Simulation summary

Nb12RhAu3 (space group Pmmm, orthorhombic) by r2SCAN meta-GGA -> Nb 4d PDOS at EF (states/eV/Nb atom) 1.49, Rh 4d PDOS at EF (states/eV/Rh atom) 0.58, Au 5d PDOS at EF (states/eV/Au atom) 0.32
Y4CuIn3 (space group P4/mmm, tetragonal) by r2SCAN meta-GGA -> ρλ figure of merit along the worst transport axis 31.8 ×10⁻¹⁶ Ω m²